Simulation summary

Within r2SCAN, LiSr2ReN4 (#11) is found to have an electron mass (at 7° from c) of 0.55 m_e, an electron mass (along b) of 0.71 m_e and an electron mass (at 7° from the normal to the bc plane) of 2.2 m_e. Ba2MgPt3Ga4 (P-4m2) was studied in r2SCAN, where its electrons per atom (filled shells, Ga 4p) equals 2.4 and its band centre from the Fermi level (filled shells, Ga 4p) equals -2.74 eV. Y2PdAu (Amm2) was studied in r2SCAN, where its mean Bader basin volume (Y) equals 16.2 Å³, its mean Bader basin volume (Pd) equals 29.0 Å³ and its mean Bader basin volume (Au) equals 30.9 Å³. LiZnPS4 (#82) was studied in r2SCAN shifted to the HSE06 gap, where its refractive index at long wavelengths equals 2.16, its electronic permittivity equals 4.68, its refractive index at 589 nm equals 2.24, its birefringence at long wavelengths equals 0.064, its birefringence at 589 nm equals 0.066 and its Abbe number equals 22. Tl3Rh2NpSe6 (#12) was studied in HSE06, where its computed band gap equals 0.00 eV. Within r2SCAN, Y4RuAg3 (#123) is found to have a nearest neighbours (Y–Ru) of 2.98 Å and a nearest neighbours (Y–Ag) of 3.11 Å. Cd2BeO3 (Cmc21) was studied in r2SCAN, where its electron density of states mass equals 0.26 m_e, its effective density of conduction states at 300 K equals 3.4e+18 per cm³, its distance to the next conduction band equals 3.86 eV, its hole mass equals 1.6 m_e, its hole density of states mass equals 3.8 m_e and its effective density of valence states at 300 K equals 1.8e+20 per cm³. Within r2SCAN, La2ReOs2B5 (#5) is found to have an electrons per atom (filled shells, La 5d) of 2.0, a band centre from the Fermi level (filled shells, La 5d) of -2.83 eV, an electrons per atom (filled shells, La 4f) of 0.2, a band centre from the Fermi level (filled shells, La 4f) of -2.05 eV, an electrons per atom (filled shells, Re 5d) of 5.9 and a band centre from the Fermi level (filled shells, Re 5d) of -2.71 eV. Ag3SbF8 (#21) was studied in HSE06, where its computed band gap equals 2.96 eV. RbYHgS3 (#63) was studied in r2SCAN+rVV10, where its volume equals 26.6 Å³/atom. Within r2SCAN, Hf2ZrCu9 (#166) is found to have a mean Bader basin volume (Hf) of 14.9 Å³, a mean Bader basin volume (Zr) of 15.2 Å³ and a mean Bader basin volume (Cu) of 13.7 Å³. Within r2SCAN, BaMg6Au3 (#11) is found to have a computed band gap of 0.00 eV. Ag2ZnGa (Fm-3m) was studied in r2SCAN, where its mean Bader charge (Ag) equals -0.27 e, its mean Bader charge (Zn) equals 0.34 e and its mean Bader charge (Ga) equals 0.20 e. CoMnV4O12 (#1) was studied in r2SCAN+U, where its shear modulus equals 30.3 GPa, its Young's modulus equals 77.6 GPa, its Poisson ratio equals 0.28, its density equals 3.43 g/cm³, its hydrostatic bulk modulus equals 58.1 GPa and its universal anisotropy index equals 0.33. Ti5Si2P2 (#64) was studied in r2SCAN, where its formation energy equals -1.08 eV/atom. The 189Os Mössbauer spectrum of LuOs2 (P63/mmc) was studied in r2SCAN, where its mean isomer shift against a source of ¹⁸⁹Ir equals -1.36 mm/s. BaSrSn3 (#63) was studied in r2SCAN, where its nearest neighbours (Sn–Sn) equals 2.86 Å, its nearest neighbours (Sr–Sn) equals 3.45 Å and its nearest neighbours (Ba–Sn) equals 3.74 Å. Within r2SCAN, PtAu (#65) is found to have a states at Fermi level with spin-orbit coupling of 0.54 per eV per atom. (HBr)2(Se2Br2) (#1) was studied in r2SCAN+rVV10, where its electrons per atom (filled shells, H 1s) equals 0.6, its band centre from the valence band top (filled shells, H 1s) equals -5.42 eV, its electrons per atom (filled shells, Se 4p) equals 3.9, its band centre from the valence band top (filled shells, Se 4p) equals -3.00 eV, its electrons per atom (filled shells, Br 4p) equals 5.2 and its band centre from the valence band top (filled shells, Br 4p) equals -2.23 eV. C14H12N6S2 (#2) was studied in r2SCAN+SOC, where its r2SCAN gap with the coupling equals 2.49 eV. Y5PtSe4 (#139) was studied in r2SCAN, where its nearest neighbours (Y–Pt) equals 2.81 Å and its nearest neighbours (Y–Se) equals 2.88 Å. Within r2SCAN, Ti5Nb2Pd (I4/mmm) is found to have a volume of 16.8 Å³/atom. HfFe3Ge2 (#194) was studied in r2SCAN, where its width of hyperbolic range equals 0.00 eV and its mean interband ε2 from 800 to 2500 nm equals 39. Within r2SCAN+rVV10, recoil-free γ-ray resonance absorption by antimony-121 in Th5Sb4As (#166) is found to have a mean isomer shift against InSb of 1.42 mm/s. Within r2SCAN, BaSbO3 (#12) is found to have a formation energy of -2.20 eV/atom. Within r2SCAN, Pd8Cu2Bi (#12) is found to have a states at the Fermi level per eV per atom of its element (Pd 4d) of 0.57, a states at the Fermi level per eV per atom of its element (Cu 3d) of 0.18, a states at the Fermi level per eV per atom of its element (Bi 6s) of 0.088 and a states at the Fermi level per eV per atom of its element (Bi 6p) of 0.39. LaPdZn3 (Cmcm) was studied in r2SCAN, where its electrons per atom (filled shells, Zn 3d) equals 10 and its band centre from the Fermi level (filled shells, Zn 3d) equals -7.43 eV. Within r2SCAN+rVV10, FrSb2S4 (#2) is found to have a mean Bader basin volume (Fr) of 38.9 Å³, a mean Bader basin volume (Sb) of 23.9 Å³ and a mean Bader basin volume (S) of 28.8 Å³. Within r2SCAN, Ba3Bi2ZnO9 (#164) is found to have an electrons per atom (filled shells, Zn 3d) of 9.9, a band centre from the Fermi level (filled shells, Zn 3d) of -4.37 eV, an electrons per atom (filled shells, O 2p) of 5.2 and a band centre from the Fermi level (filled shells, O 2p) of -1.68 eV. K2MgHf2Se6 (#12) was studied in r2SCAN+rVV10 shifted to the HSE06 gap, where its computed onset above band gap equals 0.64 eV, its onset of direct absorption at 10 per μm equals 2.94 eV, its direct absorption at 589 nm equals 0.00 per μm and its efficiency of an ideal solar cell 0.5 μm thick by direct absorption equals 5.8 %. Within r2SCAN+U, Sr2VO(PO4)2 (#9) is found to have a gap slope with pressure of -36.1 meV/GPa, a computed gap slope with log volume of 3.75 eV, a computed least direct gap slope with log volume of 3.90 eV, a log moment slope with log volume of 0.33 and a hydrostatic bulk modulus of 104 GPa. Within r2SCAN, SrAg2ZnAl (#44) is found to have a bulk modulus of 60 GPa.